## HfZrO4 (space group Pc), F on O's site next to F on O's site, polar orthorhombic phase, Hf and Zr in alternate (001) planes, charge -1, spin 1/2, on the O site with 1 Hf and 2 Zr at a mean 2.11 Å and the O site with 1 Hf and 2 Zr at a mean 2.11 Å, about C1 symmetry, nucleus: Zr with 5 O at 2.17 to 2.80 Å and 2 F at 2.20 to 2.32 Å, with the most spin
HSE06 hybrid DFT results
remark: hardly checked against measurements for such a metal; this charge is never the stable one; much of the isotropic part may be the PAW potential's error; the isotropic part is numerically unsure by about 3 MHz; the orbital term is left out, and may be large; the isotropic part lacks core polarization
smallest-magnitude principal value of the ⁹¹Zr hyperfine tensor: 13.9 MHz
zirconium-91 principal hyperfine coupling (intermediate in magnitude): -21.3 MHz
⁹¹Zr hyperfine interaction tensor eigenvalue of greatest magnitude: 22.9 MHz

## zirconium orthosilicate (ZrSiO₄) (space group I4₁/amd), V(O)–Hᵢ, charge 0, spin 1/2, about Cs symmetry, nucleus: Zr with 7 O at 2.14 to 2.29 Å, with the most spin
HSE06 hybrid DFT results
remark: hardly checked against measurements for such a metal; this charge is never the stable one; much of the isotropic part may be the PAW potential's error; the isotropic part is numerically unsure by about 3 MHz; the orbital term is left out, and may be large; the isotropic part lacks core polarization
smallest-magnitude principal value of the ⁹¹Zr hyperfine tensor: 18.2 MHz
zirconium-91 principal hyperfine coupling (intermediate in magnitude): 50.7 MHz
⁹¹Zr hyperfine interaction tensor eigenvalue of greatest magnitude: 82.8 MHz

## monoclinic ZrO2 (space group P21/c), Se on O's site, charge -1, spin 1/2, on the O site with 3 Zr at a mean 2.09 Å, about C1 symmetry, nucleus: Zr with 7 O at 2.06 to 2.31 Å, 5.59 Å from the atom with the most spin
HSE06 hybrid DFT results
remark: hardly checked against measurements for such a metal; much of the isotropic part may be the PAW potential's error; the isotropic part is numerically unsure by about 3 MHz; the orbital term is left out, and may be large; the isotropic part lacks core polarization
smallest-magnitude principal value of the ⁹¹Zr hyperfine tensor: -4.11 MHz
zirconium-91 principal hyperfine coupling (intermediate in magnitude): -4.79 MHz
⁹¹Zr hyperfine interaction tensor eigenvalue of greatest magnitude: -5.11 MHz

## cubic yttria, Hf(Y)–Zr(Y), charge +1, spin 1/2, on the Y site with 6 O at a mean 2.28 Å and the Y site with 6 O at a mean 2.28 Å, about C1 symmetry, nucleus: Zr with 6 O at 2.11 to 2.26 Å, part of the defect and with the most spin
HSE06 hybrid DFT results
remark: hardly checked against measurements for such a metal; much of the isotropic part may be the PAW potential's error; the isotropic part is numerically unsure by about 3 MHz; the orbital term is left out, and may be large; the isotropic part lacks core polarization
smallest-magnitude principal value of the ⁹¹Zr hyperfine tensor: -18.5 MHz
zirconium-91 principal hyperfine coupling (intermediate in magnitude): -30.8 MHz
⁹¹Zr hyperfine interaction tensor eigenvalue of greatest magnitude: -58.1 MHz